Simulation summary

Cd8SSeTe6 [R3m, rhombohedral], neutral sulfur-on-tellurium antisite defect (site 4 of 6), 48-atom supercell, elemental reference states by HSE06 hybrid DFT => E_f -0.25 eV
Cr2GaN [R3m, rhombohedral], (11-20) facet, slab thickness = 5.7 Å by DFT (PBEsol) => mean density of states in a window of roughly ±0.2 eV centred on E_F 0.688 states/eV per atom, spin polarization ratio near the Fermi energy 12.73 %
Rb2NaZrOF5 [I4mm, tetragonal], (1 0 0) facet, slab thickness = 9.2 Å by SevenNet-l3i5+D3(BJ) (machine-learned potential) => γ_surf 0.47 J/m²
Mn2CoNi [I-4m2, tetragonal], (1 0 0) facet, slab thickness = 3.5 Å by DFT (PBEsol) => average nearest-neighbor distance ⟨d_NN⟩ 2.350 Å, geometric slab thickness excluding atomic radii 2.515 Å, smallest interatomic separation 2.222 Å
TiPt2 [Immm, orthorhombic] by r2SCAN meta-GGA => a-axis lattice constant 2.838 Å, b lattice parameter 3.738 Å, lattice constant c 8.622 Å, volumetric mass density 15.91 g cm⁻³, average nearest-neighbor distance ⟨d_NN⟩ 2.722 Å, smallest interatomic separation 2.722 Å
Zr6InC [R-3, rhombohedral], (11-20) facet, slab thickness = 8.5 Å by DFT (PBEsol) => mean density of states in a window of roughly ±0.2 eV centred on E_F 1.131 states/eV per atom
Sc3Bi2Se [C2/m, monoclinic], lead incorporated on the bismuth sublattice (site 2 of 3), 1-in-12 replacement by DFT-LDA => mean density of states in a window of roughly ±0.4 eV centred on E_F 0.436 states/eV per atom
MoCoNi2Si5 [I-4m2, tetragonal] by HSE06 hybrid DFT => mean density of states in a window of roughly ±0.4 eV centred on E_F 0.286 states/eV per atom
Mg4La5Al [P4/mmm, tetragonal] by r2SCAN meta-GGA => mean density of states in a window of roughly ±0.2 eV centred on E_F 0.992 states/eV per atom
MgCdHgS3 [P3m1, trigonal], copper incorporated on the mercury sublattice (site 2 of 2), 1-in-6 replacement by r2SCAN meta-GGA => a-axis lattice constant 4.086 Å, lattice constant c 20.02 Å, mean dopant–neighbour distance over the 4 closest atoms 2.300 Å, atomic volume change ΔΩ/Ω_0 -2.253 %
Zn2WCu12 [C2/m] by PET-OMat-S (machine-learned potential) => cell volume per atom 12.5 Å³ per atom
BaPdAg2 [R-3m, rhombohedral], (11-20) facet, slab thickness = 9.3 Å by DFT (PBEsol) => mean density of states in a window of roughly ±0.2 eV centred on E_F 0.504 states/eV per atom
ZrWTi3C5 [R3m] by SOGGA => mean density of states in a window of roughly ±0.4 eV centred on E_F 0.276 states/eV per atom
Ba3Sr3Sn2PbGe3 [C2, monoclinic] by r2SCAN meta-GGA => calculated band-gap energy 0.00 eV
RhSbSe4 [C2/m, monoclinic] by rVV10 => formation energy per atom -0.28 eV per atom
La13Zn2 [P-1, triclinic], neutral lanthanum vacancy (site 1 of 7), 30 atoms/cell by vdW-DF-C09 => mean density of states in a window of roughly ±0.4 eV centred on E_F 1.456 states/eV per atom